La2Zn6SiGe (Amm2)
functional: MACE-MPA-0 (machine-learned potential)
shear modulus (VRH average): 42.58 GPa
Hill Young's modulus EH: 107.4 GPa
ω_max(Γ) of the simulation cell: 312.1 cm^-1
ΔE_mix vs. I4mm LaZn3Si and I4mm LaZn3Ge: -0.006 meV per atom
Poisson's ratio (Voigt–Reuss–Hill average): 0.261
longitudinal wave speed cL in a polycrystal: 4.489 km s⁻¹

Sc4Rh8Zn2InGe (C2/m)
functional: PET-OMat-S (machine-learned potential)
shear modulus (VRH average): 69.26 GPa
Hill Young's modulus EH: 180.3 GPa
ω_max(Γ) of the simulation cell: 261.3 cm^-1
ΔE_mix vs. R-3m Sc2Rh4ZnIn and R-3m Sc2Rh4ZnGe: -2.763 meV per atom
Poisson's ratio (Voigt–Reuss–Hill average): 0.302
longitudinal wave speed cL in a polycrystal: 5.264 km s⁻¹

Fe2ZnAl (I-4m2)
functional: PET-OMat-S (machine-learned potential)
shear modulus (VRH average): 49.34 GPa
Hill Young's modulus EH: 131.7 GPa
stiffness matrix element C11: 162.0 GPa
stiffness matrix element C12: 138.1 GPa
stiffness matrix element C13: 106.1 GPa
stiffness matrix element C33: 174.9 GPa

Sc5Ga2N7 (C2/m)
functional: MACE-MPA-0 (machine-learned potential)
shear modulus (VRH average): 122.9 GPa
Hill Young's modulus EH: 304.6 GPa
Poisson's ratio (Voigt–Reuss–Hill average): 0.239
longitudinal wave speed cL in a polycrystal: 8.487 km s⁻¹
aggregate shear-wave velocity VS: 4.971 km s⁻¹
Debye temperature from elastic constants: 737.3 K

CoNi2Cu (I4/mmm)
functional: EAM (force field)
shear modulus (VRH average): 75.61 GPa
Hill Young's modulus EH: 197.2 GPa
stiffness matrix element C11: 223.9 GPa
stiffness matrix element C12: 139.7 GPa
stiffness matrix element C13: 140.1 GPa
stiffness matrix element C33: 223.6 GPa

RbPt2Se2S (C2/m)
functional: PET-OMat-S+D3(BJ) (machine-learned potential)
shear modulus (VRH average): 14.65 GPa
Hill Young's modulus EH: 38.21 GPa
ω_max(Γ) of the simulation cell: 332.0 cm^-1
ΔE_mix vs. R-3m RbPt2Se3 and R-3m RbPt2S3: 1.503 meV per atom
Poisson's ratio (Voigt–Reuss–Hill average): 0.304
longitudinal wave speed cL in a polycrystal: 2.666 km s⁻¹

La4SiGeBr4 (P2/m)
functional: MACE-MPA-0+D3(BJ) (machine-learned potential)
shear modulus (VRH average): 9.66 GPa
Hill Young's modulus EH: 25.19 GPa
ω_max(Γ) of the simulation cell: 254.2 cm^-1
ΔE_mix vs. R-3m La2SiBr2 and R-3m La2GeBr2: -0.243 meV per atom
Poisson's ratio (Voigt–Reuss–Hill average): 0.304

Sr4NiO6 (R-3c)
functional: MACE-MPA-0 (machine-learned potential)
shear modulus (VRH average): 36.96 GPa
Hill Young's modulus EH: 96.07 GPa
stiffness matrix element C11: 129.6 GPa
stiffness matrix element C12: 59.52 GPa
stiffness matrix element C13: 44.88 GPa
stiffness matrix element C33: 162.9 GPa

Zn2Cd3HgS4Se2 (P1)
functional: PET-OMat-S (machine-learned potential)
shear modulus (VRH average): 20.16 GPa
Hill Young's modulus EH: 53.67 GPa
ω_max(Γ) of the simulation cell: 284.9 cm^-1
ΔE_mix vs. P1 Cd3Hg3S4Se2 and P1 Zn3Cd3S4Se2: -3.505 meV per atom
Poisson's ratio (Voigt–Reuss–Hill average): 0.331
longitudinal wave speed cL in a polycrystal: 3.910 km s⁻¹

wolframite-type gallium niobate
functional: PBEsol
shear modulus (VRH average): 78.54 GPa
Hill Young's modulus EH: 208.9 GPa
Poisson's ratio (Voigt–Reuss–Hill average): 0.330
longitudinal wave speed cL in a polycrystal: 7.226 km s⁻¹
aggregate shear-wave velocity VS: 3.641 km s⁻¹

Sc4Ga2Ge3O15 (Cc)
functional: MACE-MPA-0 (machine-learned potential)
shear modulus (VRH average): 58.83 GPa
Hill Young's modulus EH: 154.2 GPa
ω_max(Γ) of the simulation cell: 793.5 cm^-1
ΔE_mix vs. C2/c Sc2GeO5 and C2/c Ga2GeO5: 15.07 meV per atom
Poisson's ratio (Voigt–Reuss–Hill average): 0.311
longitudinal wave speed cL in a polycrystal: 7.071 km s⁻¹

FeBi2F8 (C2/m)
functional: SevenNet-l3i5 (machine-learned potential)
shear modulus (VRH average): 24.10 GPa
Hill Young's modulus EH: 64.51 GPa
Poisson's ratio (Voigt–Reuss–Hill average): 0.338
longitudinal wave speed cL in a polycrystal: 3.964 km s⁻¹
aggregate shear-wave velocity VS: 1.960 km s⁻¹
Debye temperature from elastic constants: 265.3 K

SrMgAg (P4/nmm)
functional: PET-OMat-S (machine-learned potential)
shear modulus (VRH average): 13.89 GPa
Hill Young's modulus EH: 35.66 GPa
stiffness matrix element C11: 40.38 GPa
stiffness matrix element C12: 19.60 GPa
stiffness matrix element C13: 21.28 GPa
stiffness matrix element C33: 42.49 GPa

CaZn3Ga (I4mm)
functional: MACE-MPA-0 (machine-learned potential)
shear modulus (VRH average): 21.65 GPa
Hill Young's modulus EH: 56.49 GPa
stiffness matrix element C11: 70.72 GPa
stiffness matrix element C12: 28.11 GPa
stiffness matrix element C13: 41.09 GPa
stiffness matrix element C33: 74.63 GPa

Mg3Ni2In2 (R-3m)
functional: PET-OMat-S (machine-learned potential)
shear modulus (VRH average): 26.64 GPa
Hill Young's modulus EH: 70.45 GPa
stiffness matrix element C11: 127.3 GPa
stiffness matrix element C12: 79.57 GPa
stiffness matrix element C13: 32.87 GPa
stiffness matrix element C33: 83.81 GPa

SrMg3SnN4 (Cm)
functional: PET-OMAD-S (machine-learned potential)
shear modulus (VRH average): 45.49 GPa
Hill Young's modulus EH: 118.4 GPa
Poisson's ratio (Voigt–Reuss–Hill average): 0.301
longitudinal wave speed cL in a polycrystal: 6.037 km s⁻¹
aggregate shear-wave velocity VS: 3.218 km s⁻¹
Debye temperature from elastic constants: 443.2 K